First-principles data

We ran r2SCAN, at 300 K with vibrations on Ta3GaC (Cmcm) and found that its vibrationally corrected r²SCAN volume at 300 K is 14.69 A^3/atom.
When monoclinic YCuTeS (P2$_{1}$/c, No. 14) is calculated with r2SCAN+rVV10, the atomic volume is 21 A^3/atom.
We ran r2SCAN on monoclinic Li$_{2}$Ti$_{4}$O$_{7}$(OH) (Pc, No. 7) and found that its atomic volume is 10 A^3/atom.
We ran MS2 on tetragonal Sc-Au compound ScAu$_{4}$ (I4/m, No. 87) and found that its net spin moment is 0.0 μB per atom.
When Sr2Y2Hf2O9 (P-3c1) is calculated with HSE06, the ΔH$_{f}$ is -3.4 eV per atom.
When the B interstitial (B$_{\mathrm{i}}$) in L12-ordered Cu$_{3}$Ag is calculated with r2SCAN, the binding energy of an extra boron atom to the host lattice is -0.78 eV, the relaxation volume of one B interstitial is 8.5 Å³ and the change in total magnetization of the cell upon insertion of one B atom is 0.00 μ_B.
We ran r2SCAN on Sc8Ni8P8H (Pm) (no spin) and found that its theoretical band gap E$_{g}$ is 0.0 eV.
We ran r2SCAN on Ni as a dilute alloying solute in cubic W-Mo compound W$_{7}$Mo (Im$\bar{3}$m, No. 229) and found that its dissolution energy of nickel is 1.21 eV, its enthalpy of solution of Ni at saturation is 1.30 eV and its Ni impurity relaxation volume Ω$_{rel}$ is -3.9 Å³.
We ran r2SCAN on tetragonal NbSe$_{4}$ (niobium selenide) (P4/mcc, No. 124) and found that its surface energy of the most stable facet and termination is 0.03 J/m^2 and its work function of the most stable termination of the lowest-energy surface is 4.20 eV.
When tetragonal AgMg$_{2}$AlS$_{4}$ (silver magnesium aluminum sulfide) (I$\bar{4}$2m, No. 121) is calculated with r2SCAN+rVV10, the atomic volume is 22 A^3/atom.
When cubic Cd$_{12}$Zn$_{3}$SnS$_{16}$ (cadmium zinc tin sulfide) (I$\bar{4}$3m, No. 217) is calculated with r2SCANh, the theoretical E$_{gap}$ with SO coupling is 1.58 eV, the density is 4.61 g/cm³ and the decomposition energy ΔE$_{d}$ (compound minus competing phases) is 43 meV atom⁻¹.
We ran the study of adsorption in BEEF-vdW (on RPBE's structures) on the (31-1) surface of Ta2Cr2C3 (C2/m) and found that its Bayesian error estimate σ for the adsorption energy of oxygen (BEEF-vdW) is 0.35 eV.
When the (021) surface of AgCd3GaS5 (P1) (atoms: as cut) is calculated with r2SCAN+rVV10, the ionisation potential from a semi-local functional is 5.43 eV and the electron affinity at the semilocal level is 3.98 eV.
We ran r2SCAN on Pt15TcSe16 (Fmmm) and found that its theoretical band gap E$_{g}$ is 0.0 eV.
We ran r2SCAN on monoclinic Hf-Ni compound Hf$_{2}$Ni$_{7}$ (C2/m, No. 12) and found that its modulus of rigidity (G) is 85 GPa and its Young's modulus is 226 GPa.
When triclinic Ni$_{9}$O$_{10}$ (nickel oxide) (P$\bar{1}$, No. 2) is calculated with r2SCAN+U, the density is 6.39 g/cm³ and the decomposition energy ΔE$_{d}$ (compound minus competing phases) is 42 meV atom⁻¹.
When LiMg6CrO8 (Fm-3m) (ion: Cu, by: interstitial, directions: 1) is calculated with HSE06 (on a learned potential's structures, which DFT didn't relax again where its forces were small, with any size correction from that potential's own relaxations, and in HSE06's lattice), the HSE06 migration barrier of interstitial Cu along the lowest-energy path is 2.786 eV.
When hexagonal Hf$_{4}$C$_{3}$Sb (P6$_{3}$/mmc, No. 194) is calculated with r2SCAN+rVV10, the elongation of the equilibrium crystal habit is 1, the flatness of the equilibrium crystal habit is 1.47, the relative area of the most exposed facet family in the Wulff construction is 40 %, the average surface energy of the equilibrium crystal shape is 1.91 J/m^2, the nanoparticle formation energy (size 5 nm) is -0.759 eV per atom and the sphericity (Wulff construction) is 0.87.
We ran r2SCAN on Cr3B4 (Immm) and found that its net spin moment is 0.0 μB per atom.
We ran the study of doping limits (r2SCAN+rVV10, against HSE06's band edges) on orthorhombic CuSbS (Pnma, No. 62) and found that its n-type Fermi-level limit below E$_{C}$ is -0.07 eV and its p-type doping limit above the VBM is -0.88 eV.
We ran r2SCAN on RhGeTe (Pbca) and found that its K$_{0}$ is 119 GPa.
We ran r2SCAN+U on triclinic Li$_{4}$FeNbW$_{2}$O$_{12}$ (P1, No. 1) and found that its density is 5.97 g/cm³ and its decomposition energy ΔE$_{d}$ (compound minus competing phases) is 26 meV atom⁻¹.
When BaO2·8H2O (C2/c) is calculated with r2SCAN, the elongation of the equilibrium crystal habit is 1.02, the flatness of the equilibrium crystal habit is 1.588, the relative area of the most exposed facet family in the Wulff construction is 33 %, the average surface energy of the equilibrium crystal shape is 0.36 J/m^2, the nanoparticle formation energy (size 5 nm) is -1.144 eV per atom and the sphericity (Wulff construction) is 0.90.
When rhombohedral Ca$_{2}$AuP (calcium gold phosphide) (R$\bar{3}$m, No. 166) is calculated with r2SCAN+rVV10, the net spin moment is 0.0 μB per atom.
When wurtzite HgSe (P63mc) is calculated with HSE06+D3, the net spin moment is 0.0 μB per atom.
When Fe6CoSi (P4/mmm) is calculated with r2SCAN, the elongation of the equilibrium crystal habit is 1, the flatness of the equilibrium crystal habit is 1.02, the average surface energy of the equilibrium crystal shape is 2.441 J/m^2, the nanoparticle formation energy (size 5 nm) is 0.065 eV per atom and the sphericity (Wulff construction) is 0.97.
We ran the study of a defect (r2SCAN, against HSE06's band edges) on Co on As's site in MgAs2 (I4122) and found that its defect formation energy for a midgap Fermi level, minimized over the allowed atomic chemical potentials is 3.10 eV.
When orthorhombic HoB (holmium boride) (Cmcm, No. 63) is calculated with r2SCAN+D4, the exfoliation energy is 109.45 meV/Å^2.
When Cr on Mo's site in Zn2Mo3O8 (P63mc) is calculated with r2SCAN, against HSE06's band edges, the depth of the donor charge transition level from the CBM is 1.72 eV, the acceptor transition level relative to the valence band maximum is 1.89 eV, the deepest defect energy level (above the VBM or below the CBM, whichever is closer) is 1.20 eV, the defect luminescence band maximum is 1.10 eV and the classical capture barrier is 0.48 eV.
We ran r2SCAN+rVV10 on Bi8FeSb3S16Br4 (P-1) and found that its density is 6.29 g/cm³, its decomposition energy ΔE$_{d}$ (compound minus competing phases) is 39 meV atom⁻¹ and its cohesive energy per atom is 3.24 eV per atom.
We ran r2SCAN+rVV10 on trigonal Bi$_{4}$Sb$_{2}$Se$_{3}$ (0001) (P$\bar{3}$m1, No. 164) and found that its valence band maximum below the vacuum level is 5.7 eV.
We ran r2SCAN+rVV10 on the (1 0 1) surface of tetragonal PdTe (palladium telluride) (P4$_{2}$/m, No. 84) and found that its surface energy σ is 0.7 J/m^2.